Calculated properties

CuPt-ordered GaP₀.₅As₀.₅, biaxially strained by -0.5% in the (0001) plane by PBEsol on HSE06 bands + spin-orbit coupling (remark: doubtful) -> electron mobility at 300 K (normal to the strained plane) 561.2 cm²/(V s), hole mobility at 300 K (normal to the strained plane) 174.1 cm²/(V s); vs measured: GaP0.5As0.5 (alloy, F-43m): electron mobility = 250 cm²/(V s) (single crystal, film, 1.5e+17 carriers per cm³, 300 K, epitaxial, n-type, Se, Te or Sn doped)
ordered Sc₀.₅In₀.₅N (P4/nmm), biaxially strained by +0.75% in the (001) plane by PBEsol on HSE06 bands + spin-orbit coupling -> electron mobility at 300 K (normal to the strained plane) 0.001 cm²/(V s), hole mobility at 300 K (normal to the strained plane) 37.19 cm²/(V s)